Computed values

magnesia (MgO), B on the Mg site paired with N on the O site (BMg–NO), charge -1, spin 1/2, about Cs symmetry, nucleus: Mg with 5 O at 2.02 to 2.15 Å, 1 N at 2.09 Å and 1 B at 2.38 Å, 2.38 Å from the atom with the most spin; r2SCAN on HSE06 geometries (remark: this charge is never the stable one); ²⁵Mg nuclear quadrupole coupling constant: -7.57 MHz; ∫(ρ↑ − ρ↓) dV over the atom's Voronoi cell: 0.009 electrons